Crystal; Case; Functional; Remark; Isotropic ¹⁴N hyperfine coupling a [MHz]; Axial ¹⁴N hyperfine coupling b (A∥ = a + 2b) [MHz]
AlN; cobalt at the aluminum position (Co_Al), charge +1, spin 5/2, about C3v symmetry, nucleus: N with 4 Al at 1.88 to 1.91 Å, 3.08 Å from the atom with the most spin; r2SCAN on HSE06 geometries; in a test radical the isotropic part was over 25% off the all-electron value; -0.27; 0.14